{"formula": "Ti3Al7", "sg": "C2/m", "case": "-2.4% equibiaxial strain in (001)", "xc": "DFT (r2SCAN)", "maximum distance from Ti to its first-shell neighbors [angstrom]": 2.882, "ε⊥ (normal to the (001) plane) [%]": 1.410}
{"formula": "Ti4CN3", "sg": "Cmmm", "case": "+1.6% uniaxial strain parallel to [010]", "xc": "DFT (r2SCAN)", "maximum distance from Ti to its first-shell neighbors [angstrom]": 2.203, "average lateral strain [%]": -0.283}
{"formula": "TiSe5", "sg": "Cmcm", "xc": "r²SCAN+D3(BJ)", "maximum distance from Ti to its first-shell neighbors [angstrom]": 2.651}
{"formula": "HfTiNi2Si2", "sg": "Amm2", "case": "+3% equibiaxial strain in (001)", "xc": "DFT (r2SCAN)", "maximum distance from Ti to its first-shell neighbors [angstrom]": 2.697, "ε⊥ (normal to the (001) plane) [%]": -3.587}
{"formula": "Ti2Cu3Ag3", "sg": "Pmm2", "xc": "DFT (r2SCAN)", "maximum distance from Ti to its first-shell neighbors [angstrom]": 2.852}
{"formula": "TiMo3Se6Te2", "sg": "Imm2", "case": "pressurized to 2 GPa", "xc": "r²SCAN+D3(BJ)", "maximum distance from Ti to its first-shell neighbors [angstrom]": 2.574, "ΔV/V0 [%]": -4.324}
{"formula": "Al2TiO5", "sg": "Pnnm", "case": "pressurized to 20 GPa", "xc": "DFT (r2SCAN)", "maximum distance from Ti to its first-shell neighbors [angstrom]": 1.785, "ΔV/V0 [%]": -10.20}
{"formula": "Ti3V2Hf3", "sg": "Immm", "case": "at 12 GPa", "xc": "DFT (r2SCAN)", "maximum distance from Ti to its first-shell neighbors [angstrom]": 3.439, "ΔV/V0 [%]": -8.411}